## FeO$_6$Sb$_3$ (P2$_1$/c)
r²SCAN+U+rVV10 results
formation energy per atom: -1.50 eV/atom

## K3DyF6 (P-3m1)
r²SCAN results
bulk modulus B: 44 GPa

## rutile vanadium(IV) oxide (P4$_2$/mnm)
r²SCAN+U results
remark: not an altermagnet
spin polarisation of the current along its most favourable direction: 0.00 %
largest altermagnetic band splitting: 0.00 eV
mean altermagnetic band splitting: 0.000 eV

## CrO$_4$SeSn (P1)
r²SCAN+U+rVV10 results
remark: the magnetic order is undecided
maximum local magnetic moment: 2.33 μB
magnetisation μ$_{0M}$: 0.26 T
magnetic energy difference ΔE = E$_{other}$ − E$_{FM}$ (lowest-energy other order): 1 meV per magnetic atom

## Au$_2$SiTe$_5$W (P-4m2)
r²SCAN+rVV10 results
average volume per atom: 25.4 Å3/atom

## IrO$_5$Ru (P2$_1$)
r²SCAN+rVV10 results
average volume per atom: 11.1 Å3/atom

## LiLuO$_6$ScTa (R3)
r²SCAN results
bulk modulus B: 136 GPa

## HfTi2N4 (P-1)
r²SCAN results
ρ: 6.83 g/cc
energy above the lowest-energy combination of other phases: 73 meV/atom
cohesive energy of the solid: 6.67 eV/atom

## Cu5FeSc5CrO13 (P3m1)
r²SCAN+U results
bulk modulus B: 160 GPa

## N$_6$Ti$_3$W (R-3m)
r²SCAN results
magnetic moment: 0.00 Bohr magnetons per atom

## BiCa$_2$LiO (P4/mmm), (211) face
r²SCAN+rVV10 results
surface formation energy: 0.92 J/m2

## Fe3NiP2 (Pmc21)
r²SCAN results
maximum local magnetic moment: 2.16 μB
magnetisation μ$_{0M}$: 0.77 T
magnitude of the spin polarisation P at the Fermi energy: 43 %
magnetic energy difference ΔE = E$_{other}$ − E$_{FM}$ (lowest-energy other order): 5 meV per magnetic atom